DFT results

Formula & Symmetry & Theory & ΔE$_f$ [eV per atom] & experiment \\
\hline
HoBi2RhO6 & R3 & r2SCAN meta-GGA & -1.78 & - \\
Ca$_4$BiSbO & I4mm & r2SCAN meta-GGA & -1.80 & - \\
RbLiHfTe$_3$ & Pnma & r2SCAN meta-GGA & -1.16 & - \\
sodium bismuth titanate & P4mm & r2SCAN meta-GGA & -2.64 & - \\
Cd$_2$Br$_5$(CN) & Cm & r²SCAN+rVV10 & -0.34 & - \\
monoclinic ruthenium tetraphosphide & - & r2SCAN meta-GGA & -0.51 & - \\
MgPtSn & P6$_3$mc & r2SCAN meta-GGA & -0.59 & - \\
Ir3In2S2 & R-3m & r2SCAN meta-GGA & -0.40 & - \\
NaAsTe$_2$ & R$\bar{3}$m & r2SCAN meta-GGA & -0.41 & - \\
Mg$_2$IrH$_2$ & I4/mmm & r2SCAN meta-GGA & -0.34 & - \\
Nb2CBr2 & R-3m & r²SCAN+rVV10 & -0.94 & - \\
Ti$_2$SnB & P6$_3$/mmc & r2SCAN meta-GGA & -0.56 & - \\
magnesium peroxide & P6$_3$/mmc & HSE06 hybrid DFT & -1.64 & MgO2 (Pa-3): formation enthalpy -148.9 kcal/mol (298 K) \\
Y$_2$OS$_2$ & P2$_1$/c & r2SCAN meta-GGA & -2.95 & - \\
CsCo$_2$NbSe$_6$ & C2 & r2SCAN meta-GGA & -0.73 & - \\
LaMn$_2$B$_6$ & Immm & GGA-PBE & -0.52 & - \\
SrSb$_2$Te & P4/mmm & GGA-PBEsol & -0.54 & - \\
SrThAs$_2$ & R$\bar{3}$m & HSE06 hybrid DFT & -1.55 & - \\
K$_2$MgTe$_2$ & Ibam & r²SCAN+rVV10 & -1.23 & - \\
CaPb$_2$TeO$_6$ & R$\bar{3}$ & r²SCAN+rVV10 & -1.79 & - \\
SrPtSb & P$\bar{6}$m2 & GGA-PBEsol & -0.93 & - \\
BaRh2 & Fd-3m & GGA-PBEsol & -0.10 & - \\
NaMg$_2$Pd$_2$Pt & Cmmm & r2SCAN meta-GGA & -0.44 & - \\
AgAl$_2$PSe$_2$ & I$\bar{4}$m2 & r²SCAN+rVV10 & -0.69 & - \\
Bi2In2Te3Se2 & R-3m & optB86b-vdW & -0.32 & - \\
Ti$_2$SnO$_6$ & C2/c & r2SCAN meta-GGA & -2.82 & - \\
PbBi2Te2 & R-3m & r²SCAN+rVV10 & -0.12 & - \\
ZrNb3C4 & P-3m1 & r2SCAN meta-GGA & -0.69 & - \\
NaLiPo & P4/nmm & r²SCAN+rVV10 & -1.00 & - \\
ZnInAsTe & Pmn2$_1$ & r²SCAN+rVV10 & -0.44 & - \\
PbTaS2 & R-3m & r2SCAN meta-GGA & -0.89 & - \\
PdTe2 & P-3m1 & r²SCAN+rVV10 & -0.35 & formation enthalpy -75.75 kJ/mol (298.15 K, solution calorimetry) \\